DFT results

β-phase Ga2O3(010), clean and reconstructed, recoil ejection of Ga from the surface, PKA: Ga, 4 Ga-O bonds to the surface, depth 0.29 Å below the highest atom, recoil energy 15.52 eV at polar angle 25° from the outward normal, random unblocked azimuth, 1.37 nm² cell, 0 K, single MD trajectory; r²SCAN molecular dynamics; force on Ga at 82.35 fs (positive back toward the surface) 1.26 eV/Å; force on Ga at 99.75 fs (positive back toward the surface) 1.09 eV/Å; force on Ga at 118.31 fs (positive back toward the surface) 0.66 eV/Å; force on Ga at 137.75 fs (positive back toward the surface) 0.27 eV/Å